DFT results

Experimentally, GdPdBi (F-43m) has a Young's modulus of 102 GPa (half-Heusler, polycrystal, PEM). When half-Heusler GdPdBi is calculated with B3LYP, the shear modulus (isotropic average) is 34.9 GPa, the isotropic Young's modulus is 90.4 GPa, the isotropic Poisson's ratio is 0.296, the elastic modulus C11 is 117 GPa, the elastic modulus C12 is 52.3 GPa and the elastic modulus C13 is 52.3 GPa.